Simulation summary

| Crystal | Space group | System | experiment | Theory | Result |
|---|---|---|---|---|---|
| alpha-germanium nitride | - | +1% uniaxial strain along [0001] | - | PET-OMat-S+D3(BJ) (machine-learned potential) | strain energy per atom 1.015 meV atom⁻¹; axial stress under uniaxial loading (tensile positive) 2.626 GPa |
| Cd4SSe2Te | Pm | -1.5% uniaxial strain along [010] | - | HSE06@PBE | calculated smallest direct gap 0.882 eV |
| BaSrOTe | P4/mmm | - | - | GGA-PBE | single-crystal elastic constant C33 71.42 GPa; single-crystal elastic constant C44 16.96 GPa; Hill-averaged Poisson ratio 0.235; longitudinal acoustic velocity (polycrystalline average) 3.867 km s⁻¹; v<sub>t</sub> (polycrystal) 2.274 km s⁻¹; Debye temperature from elastic constants 236.3 K |
| NbO2 | Fm-3m | - | NbO2 (I41/a): band gap = 0.88 eV | revTPSS | calculated bandgap energy 0.00 eV |